At the HSE06 + spin-orbit coupling level, a Hg₀.₁₈₇₅Cd₀.₅₆₂₅Mg₀.₂₅S₀.₀₆₂₅Se₀.₉₃₇₅/ZnTe heterostructure grown on ZnTe(001) shows an electron barrier from the first layer into the second of 1.342 eV, a hole barrier from the first layer into the second of -0.842 eV, a theoretical first layer's gap of 1.489 eV and a theoretical second layer's gap of 1.989 eV. According to HSE06 + spin-orbit coupling, Zn0.6875Cd0.3125Te/CdSe on CdS0.5625Te0.4375(110) has an electron barrier from the first layer into the second of -1.132 eV, a hole barrier from the first layer into the second of 0.812 eV, a theoretical first layer's gap of 1.670 eV and a theoretical second layer's gap of 1.350 eV.